Calculated properties

Task: estimate the r2SCAN+rVV10 result for the band of the Si-O stretch of O bonded to Hf and Si (mixed with the Hf-O stretch of O bonded to Hf and Si; one mode per cell) at the reacting site before the step O-HfCl3* + O → O-HfOCl2* + Cl (earlier: HfCl4 binds at O-H and loses Cl as HCl) on α-cristobalite SiO2(101) with 4.9 single silanols per nm² (1.6 nm² cell) (remark: not checked against measurements).
Answer: surface-normal component of the infrared intensity per cell 360 km/mol

Task: estimate the DFT-PBEsol result for the band of the Ge-B stretch of BH2 bonded to two Ge (the lower in wavenumber of 2 such; one mode per cell) at the reacting site after the step BH3(g) + H* → BH2* + H2(g) (at a surface Ge atom next to Ge) on H-covered Si(001)-2×1 (2.4 nm² cell) (remark: not checked against measurements; the product may have lower forms; rough, from few k-points).
Answer: infrared intensity per cell, sum of the two in-plane polarizations 38 km/mol

Task: estimate the rev-vdW-DF2 result for the band of the Mo-N stretch of N bonded to Mo and Si (mixed with the Si-N stretch of N bonded to Mo and Si; twist of NH2 bonded to two Si; one mode per cell) at the reacting site before the step N-MoF5* + N2H4 → N-MoF4(NHNH2)* + HF (earlier: MoF6 binds at N-H and loses F as HF; one surface proton had also moved) on β-Si3N4(0001) with NH2 and NH coverages of 6.0 and 6.0 nm⁻² (supercell cross-section 1.5 nm²) (remark: not checked against measurements).
Answer: surface-normal component of the infrared intensity per cell 220 km/mol

Q: What does DFT-PBEsol give for the band of the symmetric Si-C stretch of CH3 bonded to Si (one mode per cell) at the reacting site after the step SiMe3(NMe2) → SiMe3* + NMe2* on uncovered InAs(110) (supercell cross-section 1.6 nm²) (remark: not checked against measurements; the product may have lower forms; rough, from few k-points)?
A: The infrared intensity per cell, sum of the two in-plane polarizations is 32 km/mol.

Task: estimate the r2SCAN+rVV10 result for the band of the symmetric Ru-C stretch of CH3 bonded to three Ru (one mode per cell) at the reacting site after the step GaMe3 → GaMe2* + Me* on bare ruthenium (0001) substrate (supercell cross-section 1.0 nm²) (remark: not checked against measurements; the product may have lower forms).
Answer: surface-normal component of the infrared intensity per cell 0.2 km/mol